Computed values

DFT-r2SCAN run on Al4LiNa3O8 (C2), neutral aluminum-site vacancy (site 1 of 3), 32-atom cell finished: cell spin magnetic moment = 3 μ_B, largest atomic spin magnetic moment = 0.608 μ_B
LAK run on B6P5N (Cm), neutral phosphorus-site vacancy (site 3 of 3), 36-atom cell finished: cell spin magnetic moment = 1 μ_B, largest atomic spin magnetic moment = 0.259 μ_B
DFT-PBE run on CoFe7 (Im-3m), gold on the cobalt site, 1 in 4 (remark: doubtful) finished: cell spin magnetic moment = 74.67 μ_B
DFT-PBE run on Ta2ScLaO8 (P1), nitrogen on the oxygen site (site 3 of 8), 1 in 16 finished: cell spin magnetic moment = 1 μ_B, largest atomic spin magnetic moment = 0.801 μ_B
PBEsol+D3(BJ) run on defect chalcopyrite zinc indium selenide, neutral indium-site vacancy (site 2 of 2), under -1% of biaxial strain in the (001) plane, 35-atom cell finished: cell spin magnetic moment = 0.998 μ_B, largest atomic spin magnetic moment = 0.130 μ_B
DFT-r2SCAN run on delafossite CuGaO2 (R-3m), neutral Ga vacancy, 28-atom cell finished: cell spin magnetic moment = 3 μ_B, largest atomic spin magnetic moment = 0.344 μ_B
DFT (LDA) run on Mg2CdZnO4 (P3m1), neutral Cd vacancy, 32-atom cell (remark: doubtful: the moment doesn't fit the electron count, so bands are partly filled on this k-mesh) finished: cell spin magnetic moment = 1.75 μ_B, largest atomic spin magnetic moment = 0.364 μ_B
DFT-PBE run on Al2SbAs (P-4m2), tellurium on the arsenic site, 1 in 8 (remark: doubtful) finished: cell spin magnetic moment = 0.411 μ_B, largest atomic spin magnetic moment = 0.006 μ_B
DFT-r2SCAN run on wurtzite aluminum arsenide (P63mc), neutral aluminum-site vacancy, 36-atom cell (remark: doubtful: the moment doesn't fit the electron count, so bands are partly filled on this k-mesh) finished: cell spin magnetic moment = 1.5 μ_B, largest atomic spin magnetic moment = 0.299 μ_B
WC run on ZnHgMg2O4 (Amm2), neutral zinc-site vacancy, 32-atom cell finished: cell spin magnetic moment = 2 μ_B, largest atomic spin magnetic moment = 0.341 μ_B
DFT (LDA) run on Ca2NI (R-3m), neutral nitrogen-site vacancy, 28-atom cell (remark: doubtful) finished: cell spin magnetic moment = 0.000 μ_B, largest atomic spin magnetic moment = 0.000 μ_B
BLYP run on TiSiO4 (Pmn21), As substituting for O (next to 1 Si and 2 Ti), 12.5% As finished: cell spin magnetic moment = 1 μ_B, largest atomic spin magnetic moment = 0.399 μ_B
r²SCAN+D4 run on GaAl5N6 (P31m), C substituting for N (site 2 of 3), 16.7% C finished: cell spin magnetic moment = 1 μ_B, largest atomic spin magnetic moment = 0.312 μ_B
RPBE run on SbNiO3 (R3), neutral antimony-site vacancy (site 2 of 2), 40-atom cell (remark: doubtful) finished: cell spin magnetic moment = 0.267 μ_B, largest atomic spin magnetic moment = 1.481 μ_B
PBEsol+D3(BJ) run on AlBaSiH (P3m1), zinc on the aluminum site, under +0.5% of biaxial strain in the (0001) plane (on the ordered crystal's own axes), 1 in 9 (remark: doubtful) finished: cell spin magnetic moment = 0.002 μ_B, largest atomic spin magnetic moment = 0.000 μ_B
DFT-PBEsol run on Hf2Rb2O5 (P4/mmm), neutral rubidium-site vacancy (20-fold site), 36-atom cell (remark: doubtful: the moment doesn't fit the electron count, so bands are partly filled on this k-mesh) finished: cell spin magnetic moment = 0.557 μ_B, largest atomic spin magnetic moment = 0.035 μ_B